{"formula": "an O vacancy near the interface of SiO2 on 4H-SiC(1-100)", "case": "1.2 Å into the amorphous SiO2 from interface 2, at a site bonded to 2 Si", "xc": "DFT (r2SCAN)", "remark": "one site in one model; the defect moves or rebonds away from this site; the same calculation in HSE06 missed its lab check", "position of the 0/-2 charge transition level relative to the valence-band maximum of 4H-SiC [eV]": 2.00}